optB88-vdW//PBE0-D3(BJ) gives the gas-phase reaction B2H6 → 2 BH3 (remark: not checked against measurements) an enthalpy change of dissociation at 298 K of 166.3 kJ mol⁻¹.